Formula & Symmetry & Case & Theory & Remark & Highest Γ-point phonon frequency [cm⁻¹] \\
\hline
Sr2Se3 & I4_1md, #109 & at 2 gigapascals & PBEsol & without LO-TO splitting & 233 \\
SrY2F8 & C2/m & -0.5% uniaxial strain along [001] & PBEsol & without LO-TO splitting & 452 \\